r²SCAN gives RaGe4O9(10-10) surface [P321] a γ_surf of 1.17 J m⁻².
r2SCAN+rVV10 predicts that the (001) surface of RbNaO [P4/nmm] has a γ_surf of 0.32 J m⁻².
r²SCAN predicts that the (01-12) surface of PaV3O6 [R3] (remark: may be polar) has a γ_surf of 1.32 J m⁻².
r²SCAN predicts that Sn4TcSc(110) surface [I4/mcm] has a γ_surf of 1.02 J m⁻².
r²SCAN predicts that Ge3SiO8(10-10) surface [P3221] (remark: perhaps lowered by a distortion) has a γ_surf of 1.55 J m⁻².
r2SCAN+U predicts that BaCr2P4O14(101) surface [P-1] has a γ_surf of 0.80 J m⁻².
r²SCAN predicts that Ga2CuAsTe2(116) surface [I-4m2] has a γ_surf of 0.45 J m⁻².
r²SCAN predicts that Mg2Sc6N(110) surface [Fm-3m] has a γ_surf of 1.50 J m⁻².
r²SCAN gives Cd3MgSe4(100) surface [P-43m] a γ_surf of 0.50 J m⁻².
r²SCAN predicts that Ga2ZnGeN4(100) surface [Pmn21] has a γ_surf of 1.93 J m⁻².
r2SCAN+rVV10 predicts that Al2BeSiN4(110) surface [Pc] (remark: may be polar) has a γ_surf of 2.60 J m⁻².
r2SCAN+D4 gives the (0001) surface of hexagonal Bi2Ge2Te5 [P-3m1] a γ_surf of 0.12 J m⁻².